Computed values

Task: estimate the WC result for orthorhombic La<sub>2</sub>CuAuZn<sub>4</sub>SnGe in Amm2, #38 (remark: doubtful: it includes the strain energy of another functional's geometry).
Answer: enthalpy of mixing ΔH<sub>mix</sub> from the Amm2 end members La<sub>2</sub>CuAuZn<sub>4</sub>Ge<sub>2</sub> and La<sub>2</sub>CuAuZn<sub>4</sub>Sn<sub>2</sub> -3.764 meV/atom